Formula; Symmetry; Method; Remark; Result
monoclinic Pt3Si; -; r2SCAN; -; "C44 50.2 GPa; C55 86.2 GPa; C66 76.1 GPa; C15 -10.8 GPa; C25 3.0 GPa; C35 -12.9 GPa"
orthorhombic Sc2ZnAl3 intermetallic; Fmmm, orthorhombic; r2SCAN; -; "C44 77.7 GPa; C55 81.3 GPa; C66 81.7 GPa"
orthorhombic BaCo2O4 (barium cobalt oxide); Pmmn, orthorhombic; r²SCAN+U; -; "C44 37.0 GPa; C55 103 GPa; C66 14.9 GPa"
HfTaFe4; F-43m; r2SCAN; -; "C11 297 GPa; C12 118 GPa; C44 114 GPa"
SrLaAgSeS2; Cmcm; r²SCAN+rVV10; elastically unstable; "C44 -14.6 GPa; C55 26.5 GPa; C66 33.6 GPa"
NiMnO2(OH); Cmc21; r²SCAN+U; -; "C44 54.7 GPa; C55 57.7 GPa; C66 64.5 GPa"
triclinic C13H16N2O3; P-1, triclinic; r²SCAN+rVV10; -; "C11 20.4 GPa; C12 12.1 GPa; C13 16.2 GPa; C22 25.1 GPa; C23 14.7 GPa; C33 26.5 GPa"
hexagonal YScB4 (yttrium scandium boride); P6/mmm, hexagonal; r2SCAN; -; "C11 434 GPa; C12 40.4 GPa; C13 74.1 GPa; C33 374 GPa; C44 176 GPa"
Sr2RhAs; Amm2; r²SCAN+rVV10; -; "C11 85.4 GPa; C12 15.9 GPa; C13 44.2 GPa; C22 79.0 GPa; C23 37.1 GPa; C33 76.7 GPa"
Ba2Cu(PO4)2; C2/m; r2SCAN; -; C46 4.3 GPa
monoclinic Ti2WMoC3 (titanium tungsten molybdenum carbide); Cm, monoclinic; r2SCAN; -; "C11 430 GPa; C12 150 GPa; C13 167 GPa; C22 450 GPa; C23 112 GPa; C33 550 GPa"
Ru2O5; C2/m; r2SCAN; -; C46 2.4 GPa
jarosite-type KFe3(SeO4)2(OH)6; -; r²SCAN+U; -; "C11 141 GPa; C12 42.0 GPa; C13 26.4 GPa; C33 60.4 GPa; C44 33.7 GPa; C14 -0.9 GPa"
SrCuZnAl; R3m; r2SCAN; -; "C11 143 GPa; C12 37.3 GPa; C13 15.8 GPa; C33 86.5 GPa; C44 14.5 GPa; C14 1.8 GPa"
tetragonal BaPdTe (barium palladium telluride); I41md, tetragonal; r²SCAN+rVV10; -; "C11 93.4 GPa; C12 33.2 GPa; C13 43.3 GPa; C33 113 GPa; C44 21.7 GPa; C66 25.1 GPa"
monoclinic Sc2Pd3Cu2 intermetallic; C2/m, monoclinic; r2SCAN; -; "C11 204 GPa; C12 103 GPa; C13 90.9 GPa; C22 167 GPa; C23 121 GPa; C33 177 GPa"